formula, symmetry, functional, result
Nb4InC2Sb, "P-6m2, No. 187", DFT-r2SCAN, stiffness coefficient c11 285 GPa; stiffness coefficient c12 88.6 GPa; stiffness coefficient c13 127 GPa; stiffness coefficient c33 293 GPa; stiffness coefficient c44 111 GPa
U2OsC2, "I4/mmm, No. 139", DFT-r2SCAN, stiffness coefficient c11 235 GPa; stiffness coefficient c12 179 GPa; stiffness coefficient c13 124 GPa; stiffness coefficient c33 424 GPa; stiffness coefficient c44 46.0 GPa; stiffness coefficient c66 96.9 GPa